Calculated properties

1. Ga5P2As3 (space group R3m), +0.75% uniaxial strain along [11-20]: GFN1-xTB (tight binding) strain energy 0.355 meV atom⁻¹, uniaxial tensile stress (negative in compression) 0.647 GPa
2. GeSi5 (space group P3m1): GGA-PBE a 3.898 Å, lattice constant c 9.546 Å, ρ_calc 2.817 g/cm^3, average nearest-neighbor distance ⟨d_NN⟩ 2.375 Å
3. monoclinic Ni₃Fe₂Mn (space group P2/m, monoclinic): r²SCAN magnetization M 1.90 μB/atom
4. trigonal W₂SSe₂Te (space group P3m1, trigonal), P3m1 ordered phase, 10% dissimilar pairs: PET-MAD-S 1.6+D3(BJ) (machine-learned potential) mean atomic volume 21.0 Å^3/atom
5. rhombohedral InGdN₂ (space group R3̄m, rhombohedral), +3% (0001) biaxial strain, out-of-plane dimension fixed: WC largest on-site spin moment 6.902 Bohr magnetons
6. cubic SnTe₂O₆ (space group Pa3̄, cubic): SevenNet-l3i5 (machine-learned potential) lowest zone-center optical phonon frequency (negative if imaginary) -40.90 cm⁻¹
7. tetragonal ZnPd₅Se (space group P4/mmm, tetragonal), with the lattice vectors of Pd₅CdSe: GGA-PBEsol (remark: without LO-TO splitting) maximum zone-center phonon frequency (no LO-TO splitting) 204 cm⁻¹
8. Zn3S2Se (space group I-4m2), -0.5% biaxial strain in the (001) plane: GGA-PBEsol conduction-band effective mass 0.14 m0
9. SnSe2, sheet, +2.4% uniaxial strain in its plane, at right angles to a shortest lattice vector: WC calculated smallest direct gap 1.101 eV
10. Nb3AsP2 (space group Fdd2): r²SCAN ΔE relative to the C2 configuration 4.634 meV atom⁻¹
11. SnSSe, freestanding sheet: rSCAN (remark: doubtful: it includes the strain energy of another functional's geometry) ΔE_f -0.44 eV atom⁻¹
12. monoclinic CdPbS₂ (space group Cm, monoclinic), -0.75% uniaxial deformation along [001]: PET-OMat-S (machine-learned potential) strain energy 0.230 meV atom⁻¹, uniaxial tensile stress (negative in compression) -0.422 GPa
13. tetragonal SnZrBa₂O₆ (space group P4/mmm, tetragonal): SevenNet-0 (machine-learned potential) lowest zone-center optical phonon frequency (negative if imaginary) 76.25 cm⁻¹
14. Ge4Si3C3 (space group R3m), at 1.5 GPa: GFN1-xTB (tight binding) mean atomic volume 16.7 Å^3/atom
15. tetragonal SiZrN₂ (space group P4/mmm, tetragonal): optB86b-vdW DOS near E_F (about ±0.2 eV) 0.417 states/eV per atom, average v_F 7.271 10⁵ m/s
16. cubic CoHfBe₂ (space group Fm3̄m, cubic): GGA-PBE DOS near E_F (about ±0.2 eV) 0.445 states/eV per atom, average v_F 4.348 10⁵ m/s